Calculated properties

Formula; System; Method; Remark; Trap energy ET − EV for the +1/0 transition, with respect to the a-In2O3 valence band [eV]
interstitial oxygen near the interface between amorphous HfO2 and the underlying amorphous In2O3; 2.9 Å into the amorphous In2O3 from interface 2, bonded to 1 Hf + 2 In at charge +1, bonded to 4 In at charge -2; DFT-r2SCAN; "one site in one model; the glass itself may hold the carrier; the defect moves or rebonds away from this site; a charge may be bound only by the small cell; the same calculation in HSE06 missed its lab check"; 0.45